{"compound": "Al5Rh4Ru", "space_group": "No. 123", "system": "Pd-for-Ru substitution, 1-in-4 replacement", "method": "SOGGA11", "DOS near EF (about ±0.4 eV) [states/eV per atom]": 0.239}
{"compound": "Ag2BaGe2", "space_group": "No. 139", "system": "(100) facet, t_film = 4.6 Å", "method": "optPBE-vdW", "remark": "doubtful: it includes the strain energy of another functional's geometry", "surface formation energy [J/m²]": 0.81}
{"compound": "CoGe4Hf2Ni", "space_group": "No. 6", "method": "DFT (r2SCAN)", "average volume per atom [A^3/atom]": 15.4}
{"compound": "BeS3Te2Zn4", "space_group": "No. 160", "system": "Ag-for-Zn substitution (site 3 of 4), 6.25% Ag substitution", "method": "hybrid DFT (HSE06)", "theoretical energy separation between the highest filled and lowest empty states [eV]": 0.000}